First-principles data

a 2-atom Sn cluster on Pt(111), lowest form found, unreacted with the surface by PBEsol (remark: the same calculation in r2SCAN+rVV10 missed its lab check; the program warned about an electronic state) -> Eb/n relative to isolated gas-phase atoms (positive = bound) 5.30 eV
a 6-atom Co cluster on bare monoclinic ZrO2(-111), lowest form found, unreacted with the surface by r2SCAN+rVV10 (remark: this method missed its lab check) -> Eb/n relative to isolated gas-phase atoms (positive = bound) 3.30 eV, energy cost of dividing into two surface-bound clusters with 4 and 2 atoms 2.05 eV, energy cost of dividing into two surface-bound clusters with 3 and 3 atoms 1.94 eV
antimony cluster of 3 atoms on Ru(0001) precovered with a complete H layer in fcc threefold hollows, lowest form found, unreacted with the surface by r2SCAN+rVV10 (remark: this method missed its lab check) -> Eb/n relative to isolated gas-phase atoms (positive = bound) 3.30 eV
2-atom Pt cluster on the bare InP(110) surface, lowest form found, including any reaction with the surface by PBEsol (remark: the same calculation in r2SCAN+rVV10 missed its lab check; may include a change of the surface itself; an atom lies within the surface; it reacts with the surface, and a lower structure may well be missing; the program warned about an electronic state) -> Eb/n relative to isolated gas-phase atoms (positive = bound) 6.26 eV